| Formula | Symmetry | System | Method | Remark | Result | experimental value |
|---|---|---|---|---|---|---|
| Sr26HgO27 | Fm-3m, #225 | nonmagnetic calculation | DFT (r2SCAN) | - | E_form -2.88 eV/atom | - |
| sodalite-type Ca4Al6O13 | - | - | HSEsol | - | calculated direct gap Eg^dir 5.57 eV; mass density 2.64 g/cm³; ΔE vs. competing phases 61 meV/atom | density 2.5 g/cm³ (sodalite type, single crystal, directly measured density) |
| Mg4MnTe5 | I-4 | (210) surface, against: CdTe | HSE06, as a correction to r2SCAN+rVV10 | - | ionisation energy calculated with HSE06 6.10 eV; electron affinity χ calculated with HSE06 3.10 eV | - |
| Ti3Te2S4 | P-3m1 | - | r2SCAN+rVV10 | - | shear elastic modulus 25 GPa; elastic modulus 61 GPa | - |
| RuOs3 | Pmmn, #59 | dilute-limit Cu incorporation | DFT (r2SCAN) | - | E_sol(Cu) 1.28 eV; heat of solution of copper at its solubility limit 1.28 eV; misfit volume of Cu -1.4 Å3; change in heat of solution ΔH_sol on going from the elemental reference to saturation 0.00 eV | - |
| TiNb2B6 | R-3m, #166 | - | DFT (r2SCAN) | - | E_form -0.89 eV/atom | - |
| Ga2Al4O9 | P-3c1, #165 | - | DFT (r2SCAN) | - | calculated band gap 5.56 eV | - |
| NdBeSiBN4 | P31c, #159 | (10-10) surface plane | DFT (r2SCAN) | 4f levels left out | VBM depth below vacuum 5.74 eV | - |
| CsPb3O6 | Cmcm, #63 | - | DFT (r2SCAN) | - | mass density 6.37 g/cm³; ΔE vs. competing phases 65 meV/atom; crystal binding energy relative to isolated atoms 3.71 eV/atom; total DOS at the Fermi energy 0.12 per eV per atom | - |
| ScTa4C4 | I4/m, #87 | - | DFT (r2SCAN) | - | total magnetic moment per atom 0.00 μ_B/atom | - |
| CuMn2AlO6 | C2/c, #15 | (0 0 1) surface plane, on: cation | r2SCAN+U | - | CO adsorption energy (ΔE_ads) at a cationic metal or metalloid center -2.11 eV; H2O adsorption energy (ΔE_ads) at a cationic metal or metalloid center -1.33 eV; relative energy of adsorption ΔEad(CO) − ΔEad(H2O) at a surface metal or metalloid ion -0.78 eV | - |
| LiIn2AsTeSe | Imm2, #44 | - | r2SCAN+rVV10 | - | shear elastic modulus 17 GPa; elastic modulus 44 GPa | - |